Calculated properties

r2SCAN with HSE06 band edges gives a scandium dopant on an aluminum site (ScAl) in α-aluminum trifluoride (remark: less sure for a partly filled d or f shell; the host's gap may be too narrow) a (0/−1) thermodynamic transition level above the valence band edge of 10.18 eV and a (0/−1) thermodynamic transition level below the conduction band edge of 0.34 eV.
G0W0@r2SCAN + r2SCAN relaxation energies predicts that Re on Ga's site in CuAu-ordered GaAlAs2 (P-4m2) (an ordered alloy) (remark: spin-orbit coupling matters here, and is left out; less sure for a partly filled d or f shell; a charge may not be stable; not converged with the cell's size; not checked against measurements) has a (0/−1) thermodynamic transition level above the valence band edge of 1.87 eV.
rev-vdW-DF2 predicts that Ca on W's site in free-standing monolayer 2H-WS2 (remark: such values missed their lab check) has a (0/−1) thermodynamic transition level above the valence band edge of 0.83 eV, a (0/−1) thermodynamic transition level below the conduction band edge of 1.03 eV, a position of the 0/-1 defect transition level relative to E_vac of -5.10 eV, a (−1/−2) thermodynamic transition level above the valence band edge of 1.78 eV, a (−1/−2) thermodynamic transition level below the conduction band edge of 0.08 eV and a position of the -1/-2 defect transition level relative to E_vac of -4.15 eV.
HSE06 predicts that the complex formed by a vanadium dopant on a silicon site and a scandium dopant on a silicon site in 4H-silicon carbide (P6_3mc, hexagonal) (ground-state configuration in each charge state) (remark: its two charges lie on unlike sites or axes; not checked against measurements) has a (+1/0) thermodynamic transition level above the valence band edge of 0.05 eV, a dε(+1/0)/dP, referenced to the VBM of 3 meV/GPa and a pressure derivative of the (+1/0) level depth below the conduction-band minimum of -1 meV/GPa.
r2SCAN predicts that the titanium-strontium pair (TiHf–SrHf) in baddeleyite-type hafnium dioxide (ground-state configuration in each charge state) (remark: the pair may not be bound; not checked against measurements) has a (−2/−3) thermodynamic transition level above the valence band edge of 3.95 eV, a dε(-2/-3)/dP, referenced to the VBM of 22 meV/GPa and a pressure derivative of the (-2/-3) level depth below the conduction-band minimum of -16 meV/GPa.
DD-r2SCAN predicts that an iron dopant on a germanium site (FeGe) in tetragonal germanium oxide (spin state with total moment 3 μB for defect charge +1 and 2 μB for defect charge 0) has a (+1/0) thermodynamic transition level above the valence band edge of 0.74 eV and a (+1/0) thermodynamic transition level below the conduction band edge of 4.26 eV.
HISS gives interstitial H in cubic Sc2O3 (Ia-3) (net spin 1 μB at charge 0 and 0 μB at charge -1) (remark: one charge is never the lowest (negative U); this method missed its lab check) a (0/−1) thermodynamic transition level above the valence band edge of 2.77 eV and a (0/−1) thermodynamic transition level below the conduction band edge of 3.88 eV.
HISS gives a calcium dopant on a tin site (CaSn) in rutile stannic oxide (P4_2/mnm, tetragonal) (spin state with total moment 1 μB for defect charge -1 and 0 μB for defect charge -2) (remark: this method missed its lab check) a (−1/−2) thermodynamic transition level above the valence band edge of 1.82 eV and a (−1/−2) thermodynamic transition level below the conduction band edge of 2.23 eV.
r2SCAN predicts that the tin-nitrogen pair (SnSi–NSi) in silicon (Si) (spin state with total moment 1 μB for defect charge 0 and 0 μB for defect charge -1) (remark: this method missed its lab check) has a (0/−1) thermodynamic transition level above the valence band edge of 0.72 eV and a (0/−1) thermodynamic transition level below the conduction band edge of 0.05 eV.
DD-r2SCAN predicts that an iridium dopant on a gallium site (IrGa) in beta-gallia (C2/m, monoclinic) (ground-state configuration in each charge state) (remark: not checked against measurements) has a (+1/0) thermodynamic transition level above the valence band edge of 2.97 eV, a dε(+1/0)/dP, referenced to the VBM of 6 meV/GPa and a pressure derivative of the (+1/0) level depth below the conduction-band minimum of 39 meV/GPa. Experiment gives Ga2O3 (C2/m) a defect level below the conduction band of 2.25 eV (single crystal, for Ir, deep donor, Ir3+/Ir4+, Ga(II) site, optical threshold, photoinduced IR absorption).
HSE06 gives Ge-site Er in cristobalite-like GeSe₂ (I4̄2d, No. 122) (remark: the host's gap may be too narrow; not checked against measurements; 4f levels left out) a (+1/−1) thermodynamic transition level above the valence band edge of 0.64 eV and a (+1/−1) thermodynamic transition level below the conduction band edge of 1.81 eV.
r2SCAN with HSE06 band edges + a polaron self-interaction correction predicts that a scandium dopant on a zinc site (ScZn) in MgSe4Zn3 (P-43m, cubic) (atomically ordered alloy) (remark: less sure for a partly filled d or f shell; the host's gap may be too narrow; this method missed its lab check) has a (+1/0) thermodynamic transition level above the valence band edge of 2.31 eV and a (+1/0) thermodynamic transition level below the conduction band edge of 0.33 eV.